Simulation summary

1. Cr3B4 in Immm, -2.4% uniaxial strain along [001]: DFT (r2SCAN) mean density of states in a window of roughly ±0.2 eV centred on EF 0.633 states/eV per atom, strain energy Es 8.768 meV/atom, σ_uniaxial (tensile > 0) -14.68 GPa
2. Cs2MgClI3 in Immm: DFT (PBEsol) average electron effective mass 0.41 m₀
3. Ba2Mg4PbSn3 in P-4m2: MS2 mean atomic volume 29 A^3/atom
4. V3Ni in Pm-3n, +1.2% biaxial strain in the (001) plane: MACE-MPA-0 (machine-learned potential) strain energy Es 3.131 meV/atom, average in-plane stress (σxx + σyy)/2 (tensile > 0) 3.200 GPa
5. trirutile CuTa2O6: PBE0 (remark: doubtful) theoretical E_gap 3.7 eV [measured: CuTa2O6 (phase not stated): band gap = 2.4 eV]
6. Mg3Cd2HgSe6 in P3m1: GLLB-SC harmonic mean of the directional hole effective masses 0.396 m₀
7. Sn6GeSi5 in P3m1, +1.5% biaxial strain in the (11-20) plane: PET-MAD-S 1.6+D3(BJ) (machine-learned potential) strain energy Es 4.117 meV/atom, average in-plane stress (σxx + σyy)/2 (tensile > 0) 1.593 GPa
8. CdHgZn2Te4 in Cm: GLLB-SC average electron effective mass 0.06 m₀
9. USbAsO6, freestanding sheet, +2% biaxial strain in its plane: HISS theoretical E_gap 4.6 eV
10. In4Sb3Se in Pmm2: AM05 (remark: doubtful: it includes the strain energy of another functional's geometry) enthalpy of formation -0.1 eV atom⁻¹
11. Au7Ni2 in P-31m, -1.5% uniaxial strain along [1-100]: DFT (r2SCAN) mean density of states in a window of roughly ±0.2 eV centred on EF 0.588 states/eV per atom, strain energy Es 1.043 meV/atom, σ_uniaxial (tensile > 0) -1.379 GPa
12. FeCoGa in P63/mmc: PBEsol+SOC mean density of states in a window of roughly ±0.2 eV centred on EF 0.757 states/eV per atom, maximum spin magnetic moment on a single atom 2.393 μB, maximum magnitude of the site-projected orbital moment 0.055 μB
13. CsLiIn4Bi2 in P3m1: DFT (PBEsol) mean density of states in a window of roughly ±0.2 eV centred on EF 0.375 states/eV per atom
14. Zn2SnSiO6 in R3: rigid-ion Morse (force field) bulk elastic modulus 218 GPa
15. Zr3VIn2C2 in P3m1: hybrid DFT (HSE06) theoretical E_gap 0.0 eV
16. ordered Zr0.25Ti0.75Se3 in Cm: HSE06+D3 theoretical E_gap 0.8 eV
17. Mg2SnCdSe4 in C2/m, on the lattice of Mg2SnZnSe4: hybrid DFT (HSE06) theoretical smallest direct gap 2.200 eV
18. Co4AsP3Te4 in Cm: PET-MAD-S 1.6 (machine-learned potential) (remark: without LO-TO splitting) ω_max(Γ) 344 cm⁻¹
19. Ag2Bi2ZrO4Se2 in I4/mmm: HLE17 average electron effective mass 0.32 m₀
20. Cu2ZnSnSe4 in Pmn21: hybrid DFT (HSE06) theoretical smallest direct gap 0.717 eV [measured: Cu2ZnSnSe4 (tetragonal, I-4): band gap = 1.0 eV]
21. LuCdSn2 in P4/nmm: DFT (r2SCAN) mean density of states in a window of roughly ±0.2 eV centred on EF 0.412 states/eV per atom
22. BaCaAl4O8 in Pm, -0.75% biaxial strain in the (100) plane: hybrid DFT (HSE06) mean atomic volume 11 A^3/atom
23. Cd5ZnSSe5 in P3m1, -3% biaxial strain in the (0001) plane: SevenNet-0 (machine-learned potential) mean atomic volume 27 A^3/atom
24. AgCu7 in P-6m2: DFT (PBEsol) enthalpy of formation 0.3 eV atom⁻¹
25. VPd3 in Fmmm, +2% biaxial strain in the (001) plane: DFT (PBEsol) net magnetic moment μ 0.0 μB per atom
26. Fe2Pd3Ni3 in Pmmm: r2SCAN+rVV10 mean density of states in a window of roughly ±0.2 eV centred on EF 0.598 states/eV per atom, near-EF spin polarization -55.04 %, Voigt–Reuss–Hill shear modulus 86.62 GPa, E_Hill 227.4 GPa, maximum spin magnetic moment on a single atom 3.410 μB, orbital magnetic moment of the most magnetic element 0.049 μB
27. In8AsP3Sb4 in C2: SOGGA11 (remark: doubtful: the gap is so narrow that the bands may be inverted) average electron effective mass 0.02 m₀
28. CaTl2As2 in P63/mmc: PET-OMat-S (machine-learned potential) elastic stiffness coefficient c44 15.76 GPa, polycrystalline Poisson's ratio ν (Hill average) 0.269, aggregate compressional wave velocity VP 3.008 km s⁻¹, vt (polycrystal) 1.690 km s⁻¹, elastic Debye temperature θD 181.2 K
29. Al5N2As2Sb in Cm: DFT (PBEsol) mean density of states in a window of roughly ±0.2 eV centred on EF 0.126 states/eV per atom
30. InGaZnO4 in R3m, +1.5% biaxial strain in the (10-10) plane: PBEsol+D3 average electron effective mass 0.18 m₀ [measured: unstrained InGaZnO4 (amorphous): electron mass = 0.34 m_e]
31. 6H-SiC in P63mc, +2.25% shear strain between [1-100] and [11-20]: hybrid DFT (HSE06) theoretical smallest direct gap 4.087 eV, harmonic mean of the directional hole effective masses 0.647 m₀, median optical transition energy 8.893 eV, strain energy Es 3.346 meV/atom, shear stress σs 4.639 GPa [measured: SiC (6H, P63mc): hole mass = 1 m_e (p-type, Hall measurements); unstrained SiC (cubic, F-43m): smallest direct gap = 6.0 eV (300 K)]
32. Na2VS2F in C2/m, +3.38% shear strain between [010] and [100]: hybrid DFT (HSE06) strain energy Es 2.262 meV/atom, shear stress σs 1.302 GPa